With r2SCAN+rVV10, we obtain for HfLi$_2$Fr$_2$Po$_4$ (space group C222) a field gradient Vzz (Po) of 7.74 ×10²¹ V/m² and a field gradient's asymmetry (Po) of 0.55.
With DFT (r2SCAN), we obtain for Ti$_2$Sr$_3$O$_5$F$_4$ (space group I4/mmm) a field gradient Vzz (Ti) of 2.91 ×10²¹ V/m², a field gradient's asymmetry (Ti) of 0.00, a quadrupole coupling size (Ti) of 17.4 MHz and a highest NQR line (Ti) of 3.72 MHz.
Calculations on FeY$_3$C$_4$ (space group Immm) with DFT (r2SCAN) yield a field gradient Vzz (Fe) of -4.81 ×10²¹ V/m², a field gradient's asymmetry (Fe) of 0.94, a field gradient Vzz (C) of -1.50 ×10²¹ V/m² and a field gradient's asymmetry (C) of 0.84.
Calculations on MnTl$_6$Cl$_8$ (space group Fm$\bar{3}$m) with r2SCAN+U+rVV10 yield a field gradient Vzz (Tl) of 7.80 ×10²¹ V/m², a field gradient's asymmetry (Tl) of 0.43 and a field gradient Vzz (Mn) of 0.00 ×10²¹ V/m².
With DFT (r2SCAN), we obtain for Pt$_4$LaBa$_5$ (space group C2/m) a field gradient Vzz (La) of 2.19 ×10²¹ V/m², a field gradient's asymmetry (La) of 0.75, a quadrupole coupling size (La) of 10.9 MHz and a highest NQR line (La) of 2.20 MHz.
With DFT (r2SCAN), we obtain for Al$_2$Pt$_2$Y (space group I4/mmm) a field gradient Vzz (Y) of 7.86 ×10²¹ V/m², a field gradient's asymmetry (Y) of 0.00, a field gradient Vzz (Al) of -0.58 ×10²¹ V/m², a field gradient's asymmetry (Al) of 0.00, a quadrupole coupling size (Al) of 2.05 MHz and a highest NQR line (Al) of 0.615 MHz.
Calculations on InTlK$_2$Te$_4$ (space group I$\bar{4}$2m) with r2SCAN+rVV10 yield a field gradient Vzz (In) of -1.84 ×10²¹ V/m², a field gradient's asymmetry (In) of 0.00, a quadrupole coupling size (In) of 34.4 MHz, a highest NQR line (In) of 5.73 MHz, a field gradient Vzz (Te) of -42.0 ×10²¹ V/m² and a field gradient's asymmetry (Te) of 0.40.
With DFT (r2SCAN), we obtain for Sc$_5$Sb$_4$S (space group I4/mmm) a field gradient Vzz (S) of -3.06 ×10²¹ V/m², a field gradient's asymmetry (S) of 0.00, a quadrupole coupling size (S) of 5.14 MHz and a highest NQR line (S) of 2.57 MHz.